| Compound | Symmetry | System | Functional | Remark | Result |
|---|---|---|---|---|---|
| ordered Sc$_{0.5}$Ga$_{0.5}$N | P3m1 | (11-20) biaxial strain, ε$_∥$ = +4.5%, ε$_⊥$ = 0 | MACE-MPA-0 (machine-learned potential) | - | total energy per atom referenced to zero strain 38.48 meV per atom; average in-plane stress (σ$_{xx}$ + σ$_{yy}$)/2 (tensile > 0) 9.858 GPa |
| Ti$_3$CN$_2$ | C2/m | -3% (001) biaxial strain | GFN1-xTB (tight binding) | - | total energy per atom referenced to zero strain 23.93 meV per atom; average in-plane stress (σ$_{xx}$ + σ$_{yy}$)/2 (tensile > 0) -14.54 GPa |
| Ni$_2$Cu$_3$ | C2/m | +0.75% (100) biaxial strain | PBE | - | total energy per atom referenced to zero strain 1.062 meV per atom; average in-plane stress (σ$_{xx}$ + σ$_{yy}$)/2 (tensile > 0) 1.928 GPa |
| Pb2ZrTiO6 | Amm2 | +2% uniaxial strain along [100] | SevenNet-l3i5 (machine-learned potential) | - | total energy per atom referenced to zero strain 1.847 meV per atom; axial stress under uniaxial loading (tensile positive) 2.150 GPa |
| ordered Hf$_{0.5}$Zr$_{0.5}$O$_2$ | P2$_1$/m | -0.5% (010) biaxial strain | PBE | - | total energy per atom referenced to zero strain 0.576 meV per atom; average in-plane stress (σ$_{xx}$ + σ$_{yy}$)/2 (tensile > 0) -1.330 GPa |
| BaAg$_2$O$_2$ | I4$_1$/amd | -0.5% (110) biaxial strain | PW91 | - | total energy per atom referenced to zero strain 0.319 meV per atom; average in-plane stress (σ$_{xx}$ + σ$_{yy}$)/2 (tensile > 0) -0.534 GPa |
| In$_2$AlNSb$_2$ | I-4m2 | -2% (001) biaxial strain | PBEsol | doubtful | total energy per atom referenced to zero strain 1.999 meV per atom |
| Hf2SSe3 | P3m1 | -1% biaxial strain in the (0001) plane | rev-vdW-DF2 | - | total energy per atom referenced to zero strain 2.315 meV per atom; average in-plane stress (σ$_{xx}$ + σ$_{yy}$)/2 (tensile > 0) -1.538 GPa |
| HfNbCN | P4/mmm | +1.5% biaxial strain in the (001) plane | SevenNet-0 (machine-learned potential) | - | total energy per atom referenced to zero strain 10.15 meV per atom; average in-plane stress (σ$_{xx}$ + σ$_{yy}$)/2 (tensile > 0) 9.009 GPa |
| Ga$_3$AsSb$_2$ | Imm2 | +1% uniaxial deformation along [010] | BLYP | - | total energy per atom referenced to zero strain 0.652 meV per atom; axial stress under uniaxial loading (tensile positive) 0.710 GPa |
| ordered Si$_{0.125}$Ge$_{0.875}$ | Amm2 | sheared by +2.4% between the [100] and [010] axes | Tersoff (force field) | - | total energy per atom referenced to zero strain 1.831 meV per atom; shearing stress (τ) 1.094 GPa |
| TiCrN$_2$ | P4/mmm | -1.2% (110) biaxial strain | MACE-MPA-0 (machine-learned potential) | - | total energy per atom referenced to zero strain 3.794 meV per atom; average in-plane stress (σ$_{xx}$ + σ$_{yy}$)/2 (tensile > 0) -6.083 GPa |
| RhPt$_2$ | P-3m1 | +1.5% (0001) biaxial strain | CHGNet 0.3.0 (machine-learned potential) | - | total energy per atom referenced to zero strain 4.814 meV per atom; average in-plane stress (σ$_{xx}$ + σ$_{yy}$)/2 (tensile > 0) 3.107 GPa |
| Pb2SiGeN4 | P3m1 | -1% biaxial strain in the (0001) plane | PET-OMat-S+D3(BJ) (machine-learned potential) | - | total energy per atom referenced to zero strain 3.026 meV per atom; average in-plane stress (σ$_{xx}$ + σ$_{yy}$)/2 (tensile > 0) -3.174 GPa |
| Ge3Si | P3m1 | +1.8% shear strain between [1-100] and [0001] | PBE | - | total energy per atom referenced to zero strain 0.908 meV per atom; shearing stress (τ) 0.708 GPa |
| WSSe | - | 2D slab, under an in-plane biaxial strain of +2.4% | Stillinger-Weber (force field) | - | total energy per atom referenced to zero strain 15.50 meV per atom; average in-plane stress σ$_{2D}$ (+ tensile, − compressive) 3.292 N/m |